Calculated properties

Cr2Br3Cl3 [R32] / r²SCAN+U / formation energy per atom: -1.12 eV atom⁻¹
Ti2Mn3Al [P6_3/mmc] / r2SCAN / formation energy per atom: -0.21 eV atom⁻¹
Ag3Cu4O8 [C2/m] / r2SCAN / formation energy per atom: -0.45 eV atom⁻¹
BaNdAgTe3 [Cmcm] / r²SCAN+rVV10 / formation energy per atom: -1.51 eV atom⁻¹
Al3Sn2F17 [C2] / r2SCAN / formation energy per atom: -3.26 eV atom⁻¹
K2Nb5O9 [P4/mmm] / r2SCAN / formation energy per atom: -2.56 eV atom⁻¹
In5AsP4 [P4/mmm] / r²SCAN+rVV10 / formation energy per atom: -0.09 eV atom⁻¹
CsK4BaMg8Ga8(NO)F48·2H2O [P1] / r2SCAN / formation energy per atom: -3.06 eV atom⁻¹
MnIrSi [Pnma] / r2SCAN / formation energy per atom: -0.71 eV atom⁻¹
CuTiO2(TeO3) [P-1] / r²SCAN+rVV10 / formation energy per atom: -1.78 eV atom⁻¹
Sr5PtC2S2 [C2/m] / r2SCAN / formation energy per atom: -1.22 eV atom⁻¹
TaNiB [Pnma] / revTPSS / formation energy per atom: -0.71 eV atom⁻¹